DFT results

With PET-OMAD-S (machine-learned potential), we obtain for silver bismuthate (No. 148) (ε_biax = -0.8% in the (0001) plane) an energy relative to the unstrained cell of 1.001 meV/atom and a mean in-plane stress, positive in tension of -1.363 GPa.
Calculations on Au2GeP2 (No. 63) with MACE-MPA-0 (machine-learned potential) (remark: without LO-TO splitting) yield a highest zone-center phonon of 493 cm⁻¹.
Calculations on dinickel germanide (No. 194) (at p = 5 GPa) with DFT-LDA yield a density of states within about 0.2 eV of the Fermi level of 0.571 states/eV per atom.
With MACE-MPA-0 (machine-learned potential), we obtain for TiMoSi4 (No. 67) a volume of 13.6 Å³ per atom.
Calculations on RbAu2Br3 (No. 63) with DFT-LDA yield an electron effective mass of 0.42 electron masses.
Calculations on In5GaTe2Se4 (No. 156) with PET-OMat-S+D3(BJ) (machine-learned potential) yield a volume of 30.3 Å³ per atom.
Calculations on Zr3Fe2SiP2 (No. 63) with DFT (PBE) yield a largest spin moment on one atom of 0.020 μB.
With DFT (PBE), we obtain for PdSn4 (No. 68) (uniaxial [001] strain of -0.5%) a density of states within about 0.2 eV of the Fermi level of 0.356 states/eV per atom, an energy relative to the unstrained cell of 0.218 meV/atom and a uniaxial stress, positive in tension of -0.265 GPa.